perturbation theory (r2SCAN) predicts that SSe₁₁ in P2, no. 3 (temperature: 600, bands: hse06, carriers: holes, doping: 19) has an electronic relative permittivity ε_el provided to AMSET of 10.0.

perturbation theory (r2SCAN) predicts that Ba₂N₂Zn in I4/mmm, no. 139 (temperature: 600, bands: hse06, carriers: holes, doping: 19) has an electronic relative permittivity ε_el provided to AMSET of 6.4.

perturbation theory (r2SCAN) predicts that AlCuHg₂Te₄ in I4̄2m, no. 121 (temperature: 600, bands: hse06, carriers: electrons, doping: 19) has an electronic relative permittivity ε_el provided to AMSET of 11.6.

perturbation theory (r2SCAN) gives In₄Se₃ in Pnnm, no. 58 (temperature: 600, bands: hse06, carriers: holes, doping: 19) an electronic relative permittivity ε_el provided to AMSET of 12.0.

perturbation theory (r2SCAN) predicts that AsCuSeTe in Pnma, no. 62 (temperature: 600, bands: hse06, carriers: electrons, doping: 19) has an electronic relative permittivity ε_el provided to AMSET of 17.4.

perturbation theory (r2SCAN) predicts that P₈PbZn in P4/nmm, no. 129 (temperature: 600, bands: hse06, carriers: holes, doping: 19) has an electronic relative permittivity ε_el provided to AMSET of 14.6.

perturbation theory (r2SCAN) gives BiGa₃InKNa₃Sb₁₅ in Pm, no. 6 an electronic relative permittivity ε_el provided to AMSET of 14.0.

perturbation theory (r2SCAN) predicts that rhombohedral Bi₂Te₃ (temperature: 600, bands: hse06, carriers: holes, doping: 19) has an electronic relative permittivity ε_el provided to AMSET of 24.0.

perturbation theory (r2SCAN) gives CdGe₇Te₈ in R3m, no. 160 (temperature: 600, bands: hse06, carriers: holes, doping: 19) an electronic relative permittivity ε_el provided to AMSET of 35.1.

perturbation theory (r2SCAN) predicts that BiO₆Ra₂Y in Fm3̄m, no. 225 (temperature: 900, bands: hse06, carriers: electrons, doping: 19) has an electronic relative permittivity ε_el provided to AMSET of 4.4.

perturbation theory (r2SCAN) gives ordered Hg₀.₂₅Zn₀.₇₅Sb₂ in P2₁, no. 4 (temperature: 600, bands: hse06, carriers: electrons, doping: 19) an electronic relative permittivity ε_el provided to AMSET of 13.9.

perturbation theory (r2SCAN) predicts that AgScSe₂ in R3̄m, no. 166 (temperature: 300, bands: hse06, carriers: holes, doping: 19) has an electronic relative permittivity ε_el provided to AMSET of 9.2.

perturbation theory (r2SCAN) gives Se₂Te in C2, no. 5 an electronic relative permittivity ε_el provided to AMSET of 15.9.

perturbation theory (r2SCAN) predicts that STe₃ in P3₁21, no. 152 (temperature: 600, bands: hse06, carriers: electrons, doping: 19) has an electronic relative permittivity ε_el provided to AMSET of 17.4.

perturbation theory (r2SCAN) gives Tl2CdSiTe4 in I-42m (temperature: 600, bands: hse06, carriers: electrons, doping: 19) an electronic relative permittivity ε_el provided to AMSET of 10.0.

perturbation theory (r2SCAN) gives BaCu2SiTe4 in Cc (temperature: 600, bands: hse06, carriers: holes, doping: 19) an electronic relative permittivity ε_el provided to AMSET of 8.9.